- Nb2V2C3 (space group C2/m), (110) surface, 8.7 Å film: DFT-r2SCAN work function Φ 3.14 eV